Computed values

TaW7 (Im-3m) by EAM (force field) → bulk modulus 293 GPa
gamma-MoC by PET-OMAD-S (machine-learned potential) → bulk modulus 324 GPa
cubic Li<sub>3</sub>Bi by DFT-PBEsol → bulk modulus 30 GPa
zinc-blende CdS (F-43m) by DFT-PBEsol → bulk modulus 61 GPa [experimental value: CdS (hexagonal, P63mc): bulk modulus = 59 GPa (293 K, polycrystal average from single-crystal data)]
B2 LuAu (Pm-3m) by DFT-PBEsol → bulk modulus 107 GPa
GaBAs<sub>2</sub> (R3m, #160), (0001) in-plane biaxial strain of +2.4% by DFT-PBEsol → bulk modulus 79 GPa
Ni<sub>3</sub>Pb<sub>2</sub>O<sub>2</sub> (R-3m, #166) by DFT-PBEsol → bulk modulus 60 GPa
Ti<sub>2</sub>NbCN<sub>2</sub> (I4mm, #107) by DFT-PBEsol → bulk modulus 297 GPa
YTl (Pm-3m), on the lattice of MgTl by DFT-PBEsol → bulk modulus 96 GPa
AlB2As3 (I-4m2) by DFT-PBEsol → bulk modulus 109 GPa
TaSb2 (C2/m) by DFT-PBEsol → bulk modulus 114 GPa [experimental value: bulk modulus = 131.2 GPa (monoclinic, third-order Birch-Murnaghan fit, high-pressure synchrotron XRD)]
Ti3CdC (Pm-3m) by PET-OMAD-S (machine-learned potential) → bulk modulus 147 GPa
Ru<sub>4</sub>Al<sub>3</sub>Si (Im-3m, #229) by PET-OMAD-S (machine-learned potential) → bulk modulus 219 GPa
wurtzite AlN (P63mc) by DFT-PBEsol → bulk modulus 202 GPa [experimental value: bulk modulus = 210 GPa (wurtzite, derived from measured elastic constants)]
TaVC (P3m1, #156) by DFT-PBEsol → bulk modulus 250 GPa
CuAgI<sub>2</sub> (P-4m2, #115) by DFT-PBEsol → bulk modulus 41 GPa
KInS<sub>2</sub> (R-3m, #166) by DFT-PBEsol → bulk modulus 48 GPa
ZnGeN2 (R-3m) by PET-MAD-S 1.6+D3(BJ) (machine-learned potential) → bulk modulus 225 GPa
SiS<sub>2</sub> (P3<sub>2</sub>21, #154) by PET-OMAD-S (machine-learned potential) → bulk modulus 35 GPa
CaSr<sub>2</sub>Bi<sub>2</sub> (P-3m1, #164) by PET-OMAD-S (machine-learned potential) → bulk modulus 29 GPa
CaGaSnH (P3m1, #156) by PET-OMAD-S (machine-learned potential) → bulk modulus 45 GPa
Ta2VTiC2 (P3m1) by MACE-MPA-0 (machine-learned potential) → bulk modulus 213 GPa
WMoC (I4<sub>1</sub>md, #109) by DFT-r2SCAN → bulk modulus 314 GPa
Ga<sub>2</sub>AlP<sub>2</sub>As (P3m1, #156) by MACE-MPA-0 (machine-learned potential) → bulk modulus 82 GPa
rock-salt CsBr (Fm-3m) by DFT-PBEsol → bulk modulus 13 GPa [experimental value: CsBr (Pm-3m): bulk modulus = 16.7 GPa]
GaAl<sub>2</sub>PN<sub>2</sub> (Cm, #8) by DFT-PBEsol → bulk modulus 142 GPa
TiTaW<sub>2</sub> (P4/mmm, #123) by PET-OMAD-S (machine-learned potential) → bulk modulus 206 GPa
Cs<sub>4</sub>HF<sub>3</sub> (Pm-3m, #221) by DFT-PBEsol → bulk modulus 21 GPa
Pd by DFT (LDA) → bulk modulus 229 GPa [experimental value: bulk modulus = 180.8 GPa (300 K)]
Ag by DFT-PBEsol → bulk modulus 119 GPa [experimental value: bulk modulus = 102 GPa]
ZnO (F-43m), at 6 GPa by PET-OMAD-S (machine-learned potential) → bulk modulus 169 GPa [experimental value: ZnO (wurtzite, P63mc) at ambient pressure: bulk modulus = 139 GPa (low-temperature limit)]
LaP (P6<sub>3</sub>/mmc, #194) by DFT-PBEsol → bulk modulus 72 GPa [experimental value: LaP (Fm-3m): bulk modulus = 67 GPa]